Calculations on ScHf2Ir2PtBiSb2 [Imm2] with Meep, on r²SCAN with the gap of HSE06 yield a wire-grid extinction ratio at 365 nm of 62.0 dB and a wire-grid transmittance at 365 nm of 57 %.

Calculations on Ag2PbTe2 [P-3m1] (gap: HSE06, wavelength: 365, period: 100, width: 30, height: 150) with Meep, on r²SCAN with the gap of HSE06 yield a wire-grid extinction ratio at 365 nm of 36.9 dB and a wire-grid transmittance at 365 nm of 66 %.

Calculations on LiIn3AlGeSb3 [Pmn21] with Meep, on r²SCAN with the gap of HSE06 yield a wire-grid extinction ratio at 365 nm of 44.9 dB and a wire-grid transmittance at 365 nm of 61 %.

Calculations on Re3B [Cmcm] with Meep, on r²SCAN yield a wire-grid extinction ratio at 365 nm of 41.2 dB and a wire-grid transmittance at 365 nm of 63 %.

Calculations on YZnSn [P63/mmc] with Meep, on r²SCAN yield a wire-grid extinction ratio at 365 nm of 33.6 dB and a wire-grid transmittance at 365 nm of 65 %.

With Meep, on r²SCAN+rVV10, we obtain for W3Mn [Fm-3m] a wire-grid extinction ratio at 365 nm of 39.3 dB and a wire-grid transmittance at 365 nm of 64 %.

With Meep, on r²SCAN+rVV10, we obtain for Ta2W3GeSi9 [I4mm] a wire-grid extinction ratio at 365 nm of 63.4 dB and a wire-grid transmittance at 365 nm of 58 %.

With Meep, on r²SCAN, we obtain for Tc3H [R-3c] a wire-grid extinction ratio at 365 nm of 43.4 dB and a wire-grid transmittance at 365 nm of 67 %.

With Meep, on r²SCAN, we obtain for molybdenum tetraboride (MoB4) [P63/mmc] a wire-grid extinction ratio at 365 nm of 25.3 dB and a wire-grid transmittance at 365 nm of 66 %.

Calculations on LiSrAlSb2 [P3m1] with Meep, on r²SCAN with the gap of HSE06 yield a wire-grid extinction ratio at 365 nm of 50.7 dB and a wire-grid transmittance at 365 nm of 59 %.

Calculations on ZrRuRhAl [P63mc] with Meep, on r²SCAN yield a wire-grid extinction ratio at 365 nm of 32.7 dB and a wire-grid transmittance at 365 nm of 65 %.

Calculations on NbNi2Zn [Fm-3m] with Meep, on r²SCAN yield a wire-grid extinction ratio at 365 nm of 42.7 dB.

Calculations on Sc4NbV3Ir8Sb8 [P-4] (gap: HSE06, wavelength: 365, period: 100, width: 30, height: 100) with Meep, on r²SCAN with the gap of HSE06 yield a wire-grid extinction ratio at 365 nm of 32.7 dB and a wire-grid transmittance at 365 nm of 71 %.

With Meep, on r²SCAN with the gap of HSE06, we obtain for Hf3TiNi4Ge4 [P-43m] (remark: a lower bound) a wire-grid extinction ratio at 365 nm of 67.6 dB.

Calculations on SrCaIn4As4 [P-3m1] with Meep, on r²SCAN with the gap of HSE06 yield a wire-grid extinction ratio at 365 nm of 54.5 dB and a wire-grid transmittance at 365 nm of 56 %.

With Meep, on r²SCAN with the gap of HSE06, we obtain for Zr2NiOsSb2 [P-4m2] a wire-grid extinction ratio at 365 nm of 49.8 dB and a wire-grid transmittance at 365 nm of 59 %.